Ir in Cu at 600 K by r2SCAN meta-GGA → intergranular segregation free energy -0.123 eV, lowest site segregation energy ΔE_seg -0.261 eV, solute relaxation volume 3.79 Å3